{"compound": "V_O with added H near the a-Al2O3/a-InGaZn4O7 interface", "system": "0.4 Å into the amorphous Al2O3 from interface 2", "method": "HISS", "remark": "one site in one model; one charge is only metastable; the passivant doesn't stay bonded at the defect; a nearby site is lower; a lower state of another sort isn't counted; includes a wider rearrangement of the stack; an unsure charge correction; the same calculation in HSE06 missed its lab check", "E(+3/+1) − E_V, with E_V of amorphous InGaZn4O7 [eV]": 3.92}